According to PBEsol, L10 FeNi (+2% biaxial strain in the (001) plane, other dimensions held) has a mean nearest-neighbour (NN) spacing of 2.507 Å, a shortest Fe–neighbor distance in the first coordination shell of 2.507 Å and a longest Fe–X distance (X = first-shell neighbor) of 2.523 Å.
At the PBE level, Sc3InAlN5 (space group Imm2) (+1.5% biaxial strain in the (001) plane, other dimensions held) shows a mean nearest-neighbour (NN) spacing of 2.199 Å, a shortest In–neighbor distance in the first coordination shell of 2.284 Å and a longest In–X distance (X = first-shell neighbor) of 2.333 Å.
At the PBE level, ZnO (+1.6% uniaxial strain along [1-100], other dimensions held) shows a mean nearest-neighbour (NN) spacing of 2.010 Å, a shortest Zn–neighbor distance in the first coordination shell of 2.010 Å and a longest Zn–X distance (X = first-shell neighbor) of 2.017 Å.
At the PBEsol level, VPO5 (space group C2/m) (+1.5% shear strain between [010] and [100]) shows a mean nearest-neighbour (NN) spacing of 1.551 Å, a shortest O–neighbor distance in the first coordination shell of 1.541 Å and a longest O–X distance (X = first-shell neighbor) of 1.567 Å.
At the PBE level, beta-Si3N4 (+2% biaxial strain in the (0001) plane, other dimensions held) shows a mean nearest-neighbour (NN) spacing of 1.765 Å, a shortest Si–neighbor distance in the first coordination shell of 1.764 Å and a longest Si–X distance (X = first-shell neighbor) of 1.775 Å.
At the PBEsol level, HfGeO4 (space group Pmmn) (on the lattice of HfZrO4) shows a mean nearest-neighbour (NN) spacing of 1.996 Å and an average nearest-neighbor distance at the 4-coordinate Ge site of 1.977 Å.
According to PBE, ScAlB2N4 (space group Pm) (on the lattice of GaAlB2N4) has a mean nearest-neighbour (NN) spacing of 1.631 Å and an average nearest-neighbor distance at the 4-coordinate Sc site of 1.962 Å.
According to PBE, TiNiAl2 (space group I4/mmm) (+4.5% uniaxial strain along [001], other dimensions held) has a mean nearest-neighbour (NN) spacing of 2.682 Å, a shortest Ti–neighbor distance in the first coordination shell of 2.682 Å and a longest Ti–X distance (X = first-shell neighbor) of 2.682 Å.
At the PBE level, MgGeZn2O4 (space group P-42m) (on the lattice of MgCdZn2O4) shows a mean nearest-neighbour (NN) spacing of 2.033 Å and an average nearest-neighbor distance at the 4-coordinate Ge site of 2.146 Å.
At the PBE level, Ni3Ag3Al2 (space group Pmm2) (+2% biaxial strain in the (001) plane, other dimensions held) shows a mean nearest-neighbour (NN) spacing of 2.664 Å, a shortest Ni–neighbor distance in the first coordination shell of 2.570 Å and a longest Ni–X distance (X = first-shell neighbor) of 3.039 Å.
At the PBE+D3(BJ) level, HgPBr (space group Cm) (+1.5% biaxial strain in the (001) plane, other dimensions held) shows a mean nearest-neighbour (NN) spacing of 2.398 Å, a shortest Hg–neighbor distance in the first coordination shell of 2.583 Å and a longest Hg–X distance (X = first-shell neighbor) of 2.588 Å.
According to PBEsol, KO3Br (space group R3m) (+1.5% shear strain between [0001] and [11-20]) has a mean nearest-neighbour (NN) spacing of 1.914 Å, a shortest K–neighbor distance in the first coordination shell of 2.837 Å and a longest K–X distance (X = first-shell neighbor) of 3.055 Å.
At the PBEsol level, HfCo2Cu (space group P3m1) (on the lattice of TiCo2Cu) shows a mean nearest-neighbour (NN) spacing of 2.423 Å and an average nearest-neighbor distance at the 12-coordinate Hf site of 2.650 Å.
At the PBE level, ZnTe (+2% biaxial strain in the (001) plane, other dimensions held) shows a mean nearest-neighbour (NN) spacing of 2.712 Å, a shortest Zn–neighbor distance in the first coordination shell of 2.712 Å and a longest Zn–X distance (X = first-shell neighbor) of 2.712 Å.
According to r²SCAN, InSb (space group F-43m) (on the lattice of GaSb) has a mean nearest-neighbour (NN) spacing of 2.656 Å and an average nearest-neighbor distance at the 4-coordinate In site of 2.656 Å.
According to PBE, HfW2N3 (space group P-3m1) (on the lattice of HfNb2N3) has a mean nearest-neighbour (NN) spacing of 2.205 Å and an average nearest-neighbor distance at the 6-coordinate W site of 2.227 Å.
At the PBEsol level, Cu6Zn (space group R-3m) (+3% biaxial strain in the (0001) plane, other dimensions held) shows a mean nearest-neighbour (NN) spacing of 2.551 Å, a shortest Zn–neighbor distance in the first coordination shell of 2.615 Å and a longest Zn–X distance (X = first-shell neighbor) of 2.629 Å.
According to rev-vdW-DF2, ZrMoCl4 (space group P2/m) (on the lattice of VMoCl4) has a mean nearest-neighbour (NN) spacing of 2.517 Å and an average nearest-neighbor distance at the 6-coordinate Zr site of 2.574 Å.
According to PBE, a sheet of VWS2Se2 (on the lattice of NbWS2Se2) has a mean nearest-neighbour (NN) spacing of 2.447 Å, a thickness between the outermost atoms of 3.216 Å and an average nearest-neighbor distance at the 6-coordinate V site of 2.446 Å.
At the r²SCAN level, Cs2TaNbO6 (space group Pmm2) (-3.6% biaxial strain in the (001) plane, other dimensions held) shows a mean nearest-neighbour (NN) spacing of 2.083 Å, a shortest Nb–neighbor distance in the first coordination shell of 1.785 Å and a longest Nb–X distance (X = first-shell neighbor) of 1.940 Å.
At the PBEsol level, HfMn6Sn6 (space group P6/mmm) (+1.5% uniaxial strain along [0001], other dimensions held) shows a mean nearest-neighbour (NN) spacing of 2.709 Å, a shortest Mn–neighbor distance in the first coordination shell of 2.658 Å and a longest Mn–X distance (X = first-shell neighbor) of 2.752 Å.
According to rVV10, Ge2SSe (space group Pmn21) (+2.4% shear strain between [100] and [001]) has a mean nearest-neighbour (NN) spacing of 2.537 Å, a shortest Ge–neighbor distance in the first coordination shell of 2.475 Å and a longest Ge–X distance (X = first-shell neighbor) of 2.631 Å.
At the PBEsol level, MnPtCoPd (space group P4mm) (on the lattice of MnFeCoPd) shows a mean nearest-neighbour (NN) spacing of 2.500 Å and an average nearest-neighbor distance at the 8-coordinate Pt site of 2.532 Å.
According to PBEsol, WMoRuO9 (space group P4mm) (remark: doubtful) has a mean nearest-neighbour (NN) spacing of 1.881 Å, a shortest O–neighbor distance in the first coordination shell of 1.861 Å and a longest O–X distance (X = first-shell neighbor) of 1.911 Å.
At the PBEsol level, Mn2Ni4ZnGe (space group C2/m) (+2.4% uniaxial strain along [001], other dimensions held) shows a mean nearest-neighbour (NN) spacing of 2.490 Å, a shortest Mn–neighbor distance in the first coordination shell of 2.484 Å and a longest Mn–X distance (X = first-shell neighbor) of 2.682 Å.
At the PBE level, RuNiCu (space group I4mm) (+1.5% uniaxial strain along [100], other dimensions held) shows a mean nearest-neighbour (NN) spacing of 2.555 Å, a shortest Cu–neighbor distance in the first coordination shell of 2.580 Å and a longest Cu–X distance (X = first-shell neighbor) of 2.702 Å.
According to PBEsol, L21 Ni2MnGa (+1.5% uniaxial strain along [111], other dimensions held) has a mean nearest-neighbour (NN) spacing of 2.478 Å, a shortest Ni–neighbor distance in the first coordination shell of 2.477 Å and a longest Ni–X distance (X = first-shell neighbor) of 2.514 Å.
According to PBEsol, a sheet of Hf2TiS6 (on the lattice of Hf2ZrS6) has a mean nearest-neighbour (NN) spacing of 2.484 Å, a thickness between the outermost atoms of 2.874 Å and an average nearest-neighbor distance at the 6-coordinate Ti site of 2.453 Å.
According to PBEsol, Hf2TiO6 (space group P-3m1) (on the lattice of Hf2ZrO6) has a mean nearest-neighbour (NN) spacing of 2.147 Å and an average nearest-neighbor distance at the 8-coordinate Ti site of 2.139 Å.
At the PBEsol level, HfZrN2 (space group P4/mmm) (+3% biaxial strain in the (001) plane, other dimensions held) shows a mean nearest-neighbour (NN) spacing of 2.265 Å, a shortest N–neighbor distance in the first coordination shell of 2.265 Å and a longest N–X distance (X = first-shell neighbor) of 2.330 Å.
According to PBEsol, MnNi (space group Pm-3m) (on the lattice of BeNi) has a mean nearest-neighbour (NN) spacing of 2.237 Å and an average nearest-neighbor distance at the 8-coordinate Mn site of 2.237 Å.
At the r²SCAN level, BaCrO3 (space group Pm-3m) (on the lattice of BaMoO3) shows a mean nearest-neighbour (NN) spacing of 2.188 Å and an average nearest-neighbor distance at the 6-coordinate Cr site of 2.021 Å.